Simulation summary

Q: What does HISS give for the W-O pair (W_In–O_i) in IGZO (P2/m, monoclinic) (ordered-cation cell, In site, coordination number 6 (O), d_avg = 2.19 Å, M = 0 μB (q = +1), M = 1 μB (q = 0), metastable at q = +1) (remark: this method missed its lab check)?
A: The donor level (0/+1) above E_v is 3.13 eV and the donor ionization energy (0/+1) is 0.91 eV.

Q: What does r²SCAN give for an excess Ni atom in non-crystalline La2O3 (averaged over the lowest-energy site in each cell) (remark: not checked against measurements; a learned potential made the glass; charge or spin leaves the guest in some cells)?
A: The donor level (0/+1) above E_v is 2.48 eV.